YbMgGe in Pnma / HSE06 / calculated band gap: 0.00 eV
Ru2Ir in Pnma / r2SCAN / calculated band gap: 0.00 eV
BaSrCdSb2 in Cmc2_1 / HSE06 / calculated band gap: 0.93 eV
ErAgP2Se6 in P-31c / r2SCAN+rVV10 (remark: 4f levels left out) / calculated band gap: 1.89 eV